First-principles data

wet-etch step in which aqueous H₃O⁺ breaks the Si-Cl bond of SiH(SiH₃)₂-Cl (a model cluster for silicon previously etched with a halogen) by acid hydrolysis, reactants plus 3 explicit H2O, etchant conc. 1 M, direct non-adduct route by ωB97M-V/SMD//B3LYP-D4 (remark: this method missed its lab check; probably too high, as the hydronium must stay beside the bond) → G(reactant complex) − G(separated reactants) at 25 °C 35.0 kJ/mol, G(TS) − G(separated reactants) at 25 °C for forming Si-O and breaking Si-Cl 99.3 kJ/mol, ΔG of the product complex vs. separated reactants (25 °C) 62.8 kJ/mol